- amorphous SiO2 with 4.1 OH per nm², reaction O-H* + Ru(chd)(CO)3 → O-Ru(CO)3(chd·H)* (Ru(chd)(CO)3 = tricarbonyl(1,3-cyclohexadiene)ruthenium) at a full inhibitor layer of bis(dimethylamino)dimethylsilane (bound by SiMe2(NMe2)2 + H* → SiC4H12N* + C2H7N; 2.1 per nm²), 1.45 nm² cell: ωB97M-V//r2SCAN+rVV10 (remark: not checked against measurements; from a constrained structure, not a true saddle; one patch of a glass that a learned potential made; the slab has a lower form) transition-state energy referenced to the reactants at infinite separation 3.70 eV, Ea from the adsorbed state 4.51 eV, transition-state energy difference between the inhibited and uninhibited surfaces (inhibited − uninhibited, each at its best site) 3.80 eV
- bare Ru(0001) slab, reaction Ru(tmm)(CO)3 → C7H5O3Ru* + H* (by C-H scission; Ru(tmm)(CO)3 = tricarbonyl(trimethylenemethane)ruthenium) at a full inhibitor layer of HCOOH (bound by HCOOH → CHO2* + ½ H2; 7.6 per nm²), less one molecule per cell,, slab cell with a surface area of 1.57 nm²: optB88-vdW//r2SCAN+rVV10 (remark: not checked against measurements; an unconfirmed saddle; the inhibitors move aside, over an unknown barrier) transition-state energy referenced to the reactants at infinite separation 1.12 eV, Ea from the adsorbed state 1.90 eV, transition-state energy difference between the inhibited and uninhibited surfaces (inhibited − uninhibited, each at its best site) 3.85 eV
- wurtzite CoO(0001) with 5.7 bridging OH per nm² (a model of cobalt's native oxide), reaction O-H* + MoO2Cl2 → O-MoO2Cl* + HCl, 1.40 nm² cell: r2SCAN+rVV10 (remark: this method missed its lab check on barriers; a lower path may exist; a structure isn't fully relaxed; other bonds change too) transition-state energy referenced to the reactants at infinite separation -1.64 eV
- amorphous HfO2 with 6.7 OH per nm², reaction O-[C3H7Cl2Si]* + Hf(NMe2)4 → O-Hf(NMe2)3* + [C3H7Cl2Si]NMe2* (Hf(NMe2)4 = tetrakis(dimethylamido)hafnium) at a full inhibitor layer of trichloro(propyl)silane (bound by Si(nPr)Cl3 + H* → SiC3H7Cl2* + HCl; 2.5 per nm²), less one molecule per cell,, 1.19 nm² cell: ωB97M-V//r2SCAN+rVV10 (remark: not checked against measurements; a higher saddle may lie on the way; an unconfirmed saddle; one patch of a glass that a learned potential made) transition-state energy referenced to the reactants at infinite separation -0.44 eV, Ea from the adsorbed state 0.68 eV
- bare W(110), reaction MoOCl4 → MoOCl3* + Cl* at a full inhibitor layer of butanal (bound by butanal → C4H7O* + ½ H2; 4.0 per nm²), 1.48 nm² cell: r2SCAN+rVV10 (remark: not checked against measurements; the inhibitors move aside, over an unknown barrier; the top may be a constrained point on the way into the layer) transition-state energy referenced to the reactants at infinite separation -1.20 eV
- amorphous Al2O3 with 7.2 OH per nm², reaction C5HF6O2* + H2 → Hhfac + H* at a full inhibitor layer of hexafluoroacetylacetone (enol) (bound by Hhfac + OH* → C5HO2F6* + H2O; 2.7 per nm²), 1.11 nm² cell: r2SCAN+rVV10 (remark: this method missed its lab check on layers' densities and losses; one patch of a glass that a learned potential made; the slab has a lower form) transition-state energy referenced to the reactants at infinite separation 1.70 eV, largest barrier from any local minimum along the path 1.59 eV, energy of the adsorbed products relative to the separated reactants 1.68 eV, net reaction energy with reactants and products at infinite separation 2.34 eV, byproduct desorption energy, E_des 0.66 eV
- a-Si₃N₄ surface bearing 4.3 NH₂ groups and 4.3 NH groups per nm², reaction N-H* + Ru(EtCp)2 → N-Ru(EtCp)* + EtCpH (Ru(EtCp)2 = bis(ethylcyclopentadienyl)ruthenium) at a full inhibitor layer of butanoic acid (bound by nPrCOOH + NH2* → C4H7O2* + NH3; 4.3 per nm²), less one molecule per cell,, slab cell with a surface area of 1.16 nm²: rev-vdW-DF2//r2SCAN+rVV10 (remark: not checked against measurements; an unconfirmed saddle; its edge-sharing tetrahedra may be unusually reactive; one patch of a glass that a learned potential made; the slab has a lower form) transition-state energy referenced to the reactants at infinite separation 3.36 eV, Ea from the adsorbed state 4.04 eV, transition-state energy difference between the inhibited and uninhibited surfaces (inhibited − uninhibited, each at its best site) 1.74 eV
- bare Mo(110), reaction Mo(cht)(CO)3 → Mo(cht)(CO)2* + CO* (Mo(cht)(CO)3 = tricarbonyl(cycloheptatriene)molybdenum) at a full inhibitor layer of butylphosphonic acid (bound by BuPO3H2 → PC4H10O3* + ½ H2; 5.9 per nm²), less one molecule per cell,, 1.54 nm² cell: optB88-vdW//r2SCAN+rVV10 (remark: not checked against measurements; from a constrained structure, not a true saddle; the inhibitors move aside, over an unknown barrier; the reference layer relaxed to a lower form) transition-state energy referenced to the reactants at infinite separation 7.12 eV, Ea from the adsorbed state 7.87 eV, transition-state energy difference between the inhibited and uninhibited surfaces (inhibited − uninhibited, each at its best site) 11.76 eV
- clean C54-TiSi₂(001) surface, reaction MoO2Br2 → MoO2* + Br* + Br* (in which further bonds part too), slab cell with a surface area of 1.57 nm²: RPBE//r2SCAN+rVV10 (remark: r2SCAN+rVV10 missed its lab check on barriers; a lower path may exist; its electronic state is in doubt; other bonds change too; the slab has a lower form) transition-state energy referenced to the reactants at infinite separation -3.61 eV
- hydrogenated amorphous silicon carbonitride (a-SiCN:H, 21 at.% H, Si₄₆N₃₂C₂₆H₂₈ cell), reaction Si-C + NH3 → Si-NH2 + H-C of one molecule with one Si-C bond, at one 1.92 Å bond picked for a low transition state, with the attacked Si bonded to 1 H, 1 N and 2 C, and the leaving C to 1 H and 3 Si at angles of 97°, 112° and 133° to the bond: r2SCAN+rVV10 (remark: barely checked against measurements; the glass is a bond-switching model; this glass's gap and easiest reactions may be those of defects; probably about 0.2 eV too low, to judge by coupled cluster on molecules) energy of the transition state with respect to the separated reactants (free molecule and glass) 0.57 eV, reaction barrier measured from the molecule's most stable state beside the bond 1.08 eV
- pristine TiN(100), reaction HfCl4 → HfCl3* + Cl* at a full inhibitor layer of ethanol (bound by EtOH → C2H5O* + ½ H2; 6.7 per nm²), slab cell with a surface area of 1.78 nm²: r2SCAN+rVV10 (remark: not checked against measurements; from a constrained structure, not a true saddle; the top may be a constrained point on the way into the layer) transition-state energy referenced to the reactants at infinite separation 0.54 eV, transition-state energy difference between the inhibited and uninhibited surfaces (inhibited − uninhibited, each at its best site) 2.59 eV
- hydroxylated monoclinic ZrO₂(1̄11) with 4.5 bridging OH nm⁻², reaction O-H* + Ru(tmm)(CO)3 → O-Ru(CO)3(tmm·H)* (Ru(tmm)(CO)3 = tricarbonyl(trimethylenemethane)ruthenium) at a full inhibitor layer of butylphosphonic acid (bound by BuPO3H2 + OH* → PC4H10O3* + H2O; 4.5 per nm²), less one molecule per cell,, slab cell with a surface area of 1.33 nm²: HSE06-D3(BJ)//r2SCAN+rVV10 (remark: not checked against measurements; a higher saddle may lie on the way; from a constrained structure, not a true saddle; the reference layer relaxed to a lower form; the true top may be higher) transition-state energy referenced to the reactants at infinite separation 2.78 eV, Ea from the adsorbed state 3.36 eV, transition-state energy difference between the inhibited and uninhibited surfaces (inhibited − uninhibited, each at its best site) 2.60 eV